AlPO4 (space group P6_3mc) by r2SCAN => magnetization M 0.00 μ_B/atom
Si16Sb2As36Te9 (space group P-3), nonmagnetic calculation by r²SCAN+rVV10 => D_calc 4.67 g/cm³, E_coh 3.45 eV/atom
Rb6C36ClF5 (space group Pm) by r²SCAN+rVV10 => D_calc 2.97 g/cm³, signed distance to the hull of all other phases (positive above) 27 meV/atom, E_coh 6.68 eV/atom
LiVCl3 (space group P6_3/mmc) by r²SCAN+U+rVV10 => formation energy per atom -1.65 eV/atom
K2PdI6 (space group P4/mnc) by r²SCAN+rVV10 => volume per atom 36.5 A^3/atom
NaCrF6 (space group R-3) by r2SCAN => formation energy per atom -2.63 eV/atom
Y2FeSi2 (space group C2/m) by r2SCAN => formation energy per atom -0.69 eV/atom
Na3GaTiO5 (space group Pna2_1) by r²SCANh => formation energy per atom -2.41 eV/atom
K2CoF5 (space group P4/mmm) by r2SCAN => formation energy per atom -2.66 eV/atom
InAlO3 (space group R3m) by r2SCAN => calculated minimum direct band gap 3.15 eV
Ni2Be9B (space group R3m) by r2SCAN => magnetization M 0.00 μ_B/atom
NaCl (space group Cmmm) by r2SCAN => formation energy per atom -2.01 eV/atom [lab value: NaCl (phase not stated): formation enthalpy = -411 kJ/mol, or -2.13 eV/atom (standard enthalpy)]
Mg3Co2Fe2O8 (space group C2/m) by r²SCAN+U => magnetization M 0.00 μ_B/atom
MnFeBe4 (space group F-43m) by r2SCAN => calculated band gap 0.00 eV
Co(OH)2 (space group P212121) by r2SCAN => calculated minimum direct band gap 1.97 eV
Rb2PdSe2S4 (space group P4_2/m) by PBEsol => D_calc 3.92 g/cm³
melilite-type Y2Be2SiO7 by r2SCAN => D_calc 4.42 g/cm³, signed distance to the hull of all other phases (positive above) -18 meV/atom, E_coh 6.81 eV/atom [lab value: density = 4280 kg/m³]
NaMnO3 (space group R-3) by r²SCAN+U => magnetization M 0.40 μ_B/atom
InPaF6 (space group R-3) by r2SCAN => volume per atom 17.2 A^3/atom
NaCr2O4 (space group C2/m) by PBE => maximum local moment m_max 1.96 μ_B, magnetic polarization J 0.00 T, magnitude of the spin polarization at the Fermi level 0.0 %, energy advantage of parallel spin alignment over the best alternative arrangement -9 meV per magnetic atom
C15 LaMg2 (space group Fd-3m) by PBE => D_calc 3.67 g/cm³, signed distance to the hull of all other phases (positive above) 3 meV/atom, E_coh 2.54 eV/atom, DOS(EF) 0.92 per eV per atom [lab value: density = 3.677 g/cm³]
Sr2CrNbO6 (space group I4/m), transition: Néel by r²SCAN linear response => paramagnetic Curie temperature θp from linear-response theory -205 K
Fe2NiPd2Pt3 (space group Pmmm) by r2SCAN => volume per atom 14.0 A^3/atom
KSr2GdTe4 (space group I4/mmm) by r²SCAN+rVV10 => D_calc 5.12 g/cm³, signed distance to the hull of all other phases (positive above) 62 meV/atom, E_coh 4.17 eV/atom
Mo3S3Br (space group R-3) by r2SCAN => magnetization M 0.00 μ_B/atom
U3Sb2N2 (space group I4/mmm) by PBE => magnetization M 0.86 μ_B/atom
RbOH (space group Cmc2_1) by HSE06 => calculated minimum direct band gap 5.46 eV
Na3Au3Sb2 (space group R-3m) by HSE06 => calculated band gap 0.00 eV
scacchite (MnCl2) by r²SCAN+rVV10 => D_calc 3.10 g/cm³, signed distance to the hull of all other phases (positive above) -411 meV/atom, E_coh 3.70 eV/atom [lab value: density = 2.98 g/cm³ (scacchite, specific gravity), cohesive energy = 3.5 eV per atom (heats of formation)]
CsMn2AsTe (space group I4mm) by HSE06 => calculated minimum direct band gap 1.84 eV
ZrTiNi6 (space group R-3m) by r2SCAN => D_calc 8.42 g/cm³, E_coh 5.21 eV/atom, DOS(EF) 0.211 per eV per atom
ThIr3Si2 (space group P6/mmm) by r2SCAN => signed spin polarisation of the current (majority +, minority −) 0.0 %